formula & functional & remark & conduction band lineup (top layer measured from the bottom layer) [eV] \\
\hline
In2Se3-oct/platinum ditelluride bilayer & r2SCAN+rVV10 with HSE06 band edges & unreliable, as it has next to no gap & -1.099 \\
Mo0.25W0.75S2/MoSi2N4 bilayer & r2SCAN+rVV10 with HSE06 band edges & - & -0.337 \\